Calculated properties

Si₇Ge (space group R3) / LAK (remark: doubtful: it includes the strain energy of another functional's geometry) / ΔH_mix from the R3̄ end members Ge and Si: 12.13 meV atom⁻¹
SiGe₇ (space group R3) / Tersoff (force field) / ΔH_mix from the R3̄ end members Ge and Si: 12.87 meV atom⁻¹